Calculated properties

Crystal; Symmetry; System; lab value; Theory; Remark; Result
L21 FeCo2Ga; -; under uniaxial strain of +1.5% in the [111] direction, other dimensions fixed; -; GGA-PBEsol; -; frequency of the lowest Γ-point optical mode (negative values denote imaginary frequencies) 207.0 1/cm
Al2 In4 P3 Sb3; P3m1; -; -; GGA-PBEsol; -; V/N 28.1 Å³/atom
Cl4 O1 Os1 Tl1; C2/m; +1% (100) biaxial strain; -; HISS; -; calculated band-gap energy 0.00 eV
Bi1 Nb1 O4; C2/c; +2% (001) biaxial strain; unstrained Bi1 Nb1 O4 (phase not stated): density 7.297 g/cm³ (from XRD lattice parameters); HSE06; -; "unit cell dimension a 7.290 Å; unit-cell parameter b 11.47 Å; c-axis length 5.166 Å; D_calc 7.572 g/cm³; mean NN distance 1.957 Å; smallest first-neighbour distance of bismuth 2.409 Å"
Al5 P4 Sb1; Imm2; -; -; r²SCAN; -; reciprocal of the direction-averaged inverse hole effective mass 0.348 mₑ
Ba2 Ge1 S4; Ama2; fixed Ba2SiS4 cell; -; GGA-PBEsol; without LO-TO splitting; highest optical phonon frequency at Γ 380 1/cm
Ag4 Cs1 K1 Rb2 S4; C2/m; -; -; GGA-PBEsol; -; V/N 26.3 Å³/atom
Cl2 Hf1 I4 K2; C2/m; [001] axis strained uniaxially by -2.4%; -; GGA-PBEsol; without LO-TO splitting; highest optical phonon frequency at Γ 290 1/cm
Co2 Mg1 Mn1; P4/mmm; -; -; TM; -; magnetic moment per atom 0.87 Bohr magnetons per atom
Al6 N5 P1; P31m; -; -; r²SCAN; -; "unit cell dimension a 5.601 Å; c-axis length 5.164 Å; D_calc 3.112 g/cm³; mean NN distance 1.929 Å"
Ag1 Nb1 Zn2; P4/mmm; -; -; HSE06; -; calculated band-gap energy 0.00 eV
As3 Cs1 Mg4; P4/mmm; -; -; GGA-PBEsol; doubtful; static relative permittivity 14.1
Cl2 Se2 Ti1; P-1; -; -; rVV10; doubtful; m_e* 2.53 mₑ
As1 Cl6 K1 Mg1; P312; -; -; PET-MAD-S 1.6 (machine-learned potential); -; bulk modulus B 19 GPa
Hf2 Pb1; I4/mmm; -; -; r²SCAN; -; V/N 22.4 Å³/atom
Rh1 Sn1 Sr1; P4/nmm; under uniaxial strain of +3% in the [110] direction, other dimensions fixed; -; r²SCAN; without LO-TO splitting; highest optical phonon frequency at Γ 181 1/cm
Hf3 O8 Sr2; C2/m; 3 GPa; -; evGW@r2SCAN; -; calculated band-gap energy 7.16 eV
Al2 Ba1 In1 Pd1; I4mm; -; -; SevenNet-l3i5 (machine-learned potential); without LO-TO splitting; highest optical phonon frequency at Γ 238 1/cm
Au1 In2 Pd1; P-3m1; +1.5% (0001) biaxial strain; -; r²SCAN; -; V/N 21.7 Å³/atom
C3 Cl1 N1; P2_1/m; -; -; r2SCAN+D3(BJ); without LO-TO splitting; highest optical phonon frequency at Γ 2319 1/cm
As2 B5 Bi2 Sb1; R3m; -; -; revTPSS; -; E_form 0.51 eV per atom
Br2 Cs2 I2 Mg1; I4/mmm; -; -; PET-OMAD-S (machine-learned potential); -; E_form -1.67 eV per atom
Hf2Zr2O; P4/mmm; -; -; BEEF-vdW; -; N(E) within ~0.2 eV of E_F 0.724 states/eV per atom
YZn3P3; P63/mmc; -; -; HSE06; -; V/N 19.6 Å³/atom